Calculated properties

SnZr₂ (I4/mcm, tetragonal), (101) surface, 8.7-Å-thick slab by v2-sregTM → electron work function 3.67 eV